Li2Ba4(O2)5 (P21/c) by DFT-r2SCAN -> calculated VBM–CBM gap 2.90 eV
SrLa2Pd3S4 (I-42d) by HSE06 with spin-orbit coupling -> calculated VBM–CBM gap 2.18 eV